Calculated properties

- gas-phase dissociative electron attachment e⁻ + Hacac → CH3C(OH)CHCO + CH3⁻, parent molecule: acetylacetone (enol): B2GP-PLYP-D3(BJ)//ωB97X-D3(BJ) (remark: not checked against measurements) thermochemical reaction threshold ΔE(0 K) 3.74 eV
- the gas-phase dissociative ionization e⁻ + BMe2(StBu) → BMe(StBu)⁺ + CH3 + 2 e⁻: r²SCAN-D4//ωB97X-D3(BJ) (remark: not checked against measurements) thermochemical reaction threshold ΔE(0 K) 9.89 eV
- reaction BiCl3(g) + e⁻ → BiCl2(g) + Cl⁻(g): PBE0-D3(BJ)//ωB97X-D3(BJ) (remark: not checked against measurements) thermochemical reaction threshold ΔE(0 K) -0.43 eV
- gas-phase ion-pair formation e⁻ + RhCp(C2Me2)(CO) → RhCp(C2Me2)⁻ + CO⁺ + e⁻, C2Me2: 2-butyne: ωB97M-V//ωB97X-D3(BJ) (remark: not checked against measurements) thermochemical reaction threshold ΔE(0 K) 14.66 eV
- the gas-phase dissociative electron attachment e⁻ + IrF(CO)2 → Ir(CO)2⁻ + F: B2GP-PLYP-D3(BJ)//ωB97X-D3(BJ) (remark: not checked against measurements) thermochemical reaction threshold ΔE(0 K) 2.36 eV
- CO⁺ + AlH3 + 2e⁻ fragmentation channel of gas-phase AlH3(CO) under electron impact: CCSD(T)//ωB97X-D3(BJ) (remark: not checked against measurements) thermochemical reaction threshold ΔE(0 K) 14.39 eV
- gas-phase EI fragmentation pathway InHBr + e⁻ → InH + Br⁺ + 2e⁻: B2GP-PLYP-D3(BJ)//ωB97X-D3(BJ) (remark: not checked against measurements) thermochemical reaction threshold ΔE(0 K) 13.87 eV
- gas-phase EI fragmentation pathway SnHBr + e⁻ → SnBr + H⁺ + 2e⁻: r²SCAN-D4//ωB97X-D3(BJ) (remark: not checked against measurements) thermochemical reaction threshold ΔE(0 K) 16.04 eV
- gas-phase dissociative ionization e⁻ + BH2(OiPr) → BH(OiPr)⁺ + H + 2 e⁻: r²SCAN-D4//ωB97X-D3(BJ) (remark: not checked against measurements) thermochemical reaction threshold ΔE(0 K) 10.36 eV
- e + MgCl(OH) → OH + MgCl+ + 2e (dissociative ionization, gas phase): PBE0-D3(BJ)//ωB97X-D3(BJ) (remark: not checked against measurements) thermochemical reaction threshold ΔE(0 K) 12.20 eV
- dissociative electron capture by gaseous HfS2 to give HfS⁻ and atomic sulfur: CCSD(T)//ωB97X-D3(BJ) (remark: not checked against measurements) thermochemical reaction threshold ΔE(0 K) 3.24 eV
- the gas-phase ion-pair formation e⁻ + GeMe(OMe)3 → GeMe(OMe)2⁺ + OCH3⁻ + e⁻: PBE0-D3(BJ)//ωB97X-D3(BJ) (remark: not checked against measurements) thermochemical reaction threshold ΔE(0 K) 8.96 eV
- reaction Ru(C2H4)(CO)4(g) + e⁻ → Ru(C2H4)(CO)3⁻(g) + CO⁺(g) + e⁻: B2GP-PLYP-D3(BJ)//ωB97X-D3(BJ) (remark: not checked against measurements) thermochemical reaction threshold ΔE(0 K) 13.77 eV
- reaction HfF3(OH)(g) + e⁻ → HfF2(OH)(g) + F⁻(g): B2GP-PLYP-D3(BJ)//ωB97X-D3(BJ) (remark: not checked against measurements) thermochemical reaction threshold ΔE(0 K) 3.57 eV
- the gas-phase ion-pair formation e⁻ + GaF3(NHMe2) → GaF3⁻ + HNMe2⁺ + e⁻: B2GP-PLYP-D3(BJ)//ωB97X-D3(BJ) (remark: not checked against measurements) thermochemical reaction threshold ΔE(0 K) 8.25 eV
- the gas-phase dissociative electron attachment e⁻ + BH2(CO) → BH(CO) + H⁻: ωB97M-V//ωB97X-D3(BJ) (remark: not checked against measurements) thermochemical reaction threshold ΔE(0 K) 3.05 eV
- reaction MoOClI(g) + e⁻ → MoClI(g) + O⁻(g): r²SCAN-D4//ωB97X-D3(BJ) (remark: not checked against measurements) thermochemical reaction threshold ΔE(0 K) 5.24 eV
- fragmentation of a free Sb(NH2) molecule into Sb⁺ + NH2⁻ by inelastic electron scattering: B2GP-PLYP-D3(BJ)//ωB97X-D3(BJ) (remark: not checked against measurements; a ground state's spin is unsure; an atom's spin-orbit lowering may be too small) thermochemical reaction threshold ΔE(0 K) 10.29 eV
- reaction Ir(CO)3(g) + e⁻ → Ir(CO)2⁻(g) + CO⁺(g) + e⁻: ωB97M-V//ωB97X-D3(BJ) (remark: not checked against measurements; unsure, as CCSD(T) disagrees) thermochemical reaction threshold ΔE(0 K) 13.79 eV
- gas-phase dissociative ionization e⁻ + SnH2Et → SnHEt⁺ + H + 2 e⁻: PBE0-D3(BJ)//ωB97X-D3(BJ) (remark: not checked against measurements) thermochemical reaction threshold ΔE(0 K) 9.77 eV
- gas-phase dissociative ionization e⁻ + VO(OiPr)2 → VO(OiPr)⁺ + OiPr + 2 e⁻: r²SCAN-D4//ωB97X-D3(BJ) (remark: not checked against measurements) thermochemical reaction threshold ΔE(0 K) 11.83 eV
- the gas-phase dissociative ionization e⁻ + CHI → CI + H⁺ + 2 e⁻: ωB97M-V//ωB97X-D3(BJ) (remark: a ground state's spin is unsure) thermochemical reaction threshold ΔE(0 K) 16.97 eV
- the gas-phase dissociative ionization e⁻ + La(SH) → La⁺ + SH + 2 e⁻: B2GP-PLYP-D3(BJ)//ωB97X-D3(BJ) (remark: not checked against measurements; an atom's spin-orbit lowering may be too small) thermochemical reaction threshold ΔE(0 K) 9.50 eV
- process e⁻ + InF(OH)2 → InF(OH)⁻ + OH (DEA, gas phase): PBE0-D3(BJ)//ωB97X-D3(BJ) (remark: not checked against measurements) thermochemical reaction threshold ΔE(0 K) 0.63 eV